Computed values

When the reaction AsH2* → AsH* + H* (decomposition of an adsorbed fragment; the group's H moves to a surface As atom that is three or more bonds from its site) at two bonded surface atoms (Al-AsH2 and As-H) on otherwise uncovered (110) surface of AlAs (1.36 nm² supercell) is calculated with r²SCAN+rVV10, the d(H–As) at the TS (bond formed) is 1.67 Å, the transition-state interatomic distance of the As–H bond broken in the reaction is 2.00 Å and the lower bound on the imaginary frequency of the transition state is 394 cm⁻¹.